Computed values

CH<sub>3</sub>OH* → CH<sub>2</sub>OH* + H* on Mo(110) already carrying 6.2 × 10¹⁴ Br adatoms/cm², surface cell area 1.12 nm² by harmonic transition-state theory on optB88-vdW//rev-vdW-DF2 (remark: the same calculation in rev-vdW-DF2 missed its lab check on clean surfaces' barriers; any barrier to entering the layer is left out) -> log10 of the reaction probability per collision from the gas (300 °C, if the layer doesn't block it) -5.7
*CH<sub>3</sub>OH → *CH<sub>3</sub>O + *H on CH<sub>2</sub>CHCH<sub>2</sub>*-precovered Rh(111), 3.0 CH<sub>2</sub>CHCH<sub>2</sub>* nm⁻², surface cell area 1.01 nm² by harmonic transition-state theory on RPBE//rev-vdW-DF2 (remark: any barrier to entering the layer is left out) -> log10 of the reaction probability per collision from the gas (300 °C, if the layer doesn't block it) -12.9